Calculated properties

crystal; symmetry; method; magnetization M [μ_B/atom]
MgZnO2; Fd-3m, cubic; r²SCAN; 0.00